Computed values

compound; functional; result
gas-phase insertion TaH3Cp2 + SiCl2 → TaH2(SiHCl2)Cp2; ωB97X-D3(BJ); "internuclear distance R(Ta-H) of the ruptured bond in the reaction product 3.45 angstrom; Mayer bond order (MBO) of the cleaved Ta–H bond in the product 0.00; length of the newly formed Ta–Si bond in the product 2.52 angstrom; Ta–Si Mayer bond order in the product (new bond) 0.94; length of the newly formed Si–H bond in the product 1.48 angstrom; Si–H Mayer bond order in the product (new bond) 0.94"
gas-phase protolysis TaH3Cp2 + PH3 → TaH2(PH2)Cp2 + H2; ωB97X-D3(BJ); "Ta–H bond distance (reacting bond, first reactant) 1.77 angstrom; MBO(Ta–H) for the reacting bond in the first reactant 0.92; net charge on the Ta atom in reactant 1 by Hirshfeld partitioning 0.25 e; separation between the H and P atoms of the second reactant's reacting bond 1.42 angstrom; MBO(H–P) for the reacting bond in the second reactant 0.98"